Task: estimate the RPBE//r²SCAN+rVV10 result for the etch step (*Ge)(*Si)SiCl2 + HCl(g) → (*Si)SiCl3 + *GeH (HCl breaking the Si-Ge back bond; once the site has reacted with 1 Cl2; Ge in place of one of the site's Si neighbours) on Si(100)-(2×1), with one Cl on each dimer atom (1.18 nm² cell) (remark: r2SCAN+rVV10 missed its lab check on barriers; includes the strain of a crowded layer).
Answer: activation energy from the adsorbed state 1.81 eV, ΔETS (relative to the separated reactants) 2.00 eV, reverse barrier 2.04 eV and max_(i<j) (Ej − Ei) along the reaction path 2.00 eV

Q: What does HSE06-D3(BJ)//r²SCAN+rVV10 give for the etch step (*O)SiF3 + HBr(g) → *OH + SiBrF3(g) (HBr breaking the last Si-O back bond; once the site has reacted with 2 HF) on α-cristobalite SiO2(101) slab terminated by 4.9 single Si–OH groups per nm² of surface (cell area 1.63 nm²) (remark: r2SCAN+rVV10 missed its lab check on barriers; a higher saddle may lie on the way; the saddle covers only a later part of the step)?
A: The energy barrier measured from the path's initial state is 1.33 eV, the ΔETS vs. isolated reactants is 0.94 eV and the effective barrier (largest energy rise from an earlier to a later state along the pathway, including desorption) is 1.33 eV.

Q: What does rev-vdW-DF2//r²SCAN+rVV10 give for the reaction SiH3CH3(g) → SiH2CH3* + H* (dissociative adsorption) at the two atoms of one dimer (bare Ge and bare Ge) on bare Si(001)-2×1 surface (2.36 nm² supercell) (remark: r2SCAN+rVV10 missed its lab check on barriers)?
A: The activation energy from the adsorbed state is 0.66 eV, the energy of the transition state above the separated reactants is 0.20 eV and the reverse barrier is 1.61 eV.

Q: What does ωB97M-V//r²SCAN+rVV10 give for the reaction Mo(PhEt)2 → Mo(PhEt)* + PhEt (Mo(PhEt)2 = bis(ethylbenzene)molybdenum) at a full inhibitor layer of butanal (bound by butanal → C4H8O*; 0.9 per nm²) on amorphous Si3N4 surface with 4.3 NH2 nm⁻² and 4.3 NH nm⁻² (surface cell area 1.16 nm²) (remark: not checked against measurements; crowded by its periodic images; from a constrained structure, not a true saddle; its edge-sharing tetrahedra may be unusually reactive; one patch of a glass that a learned potential made; the slab has a lower form)?
A: The activation barrier from the adsorbed state is 1.70 eV.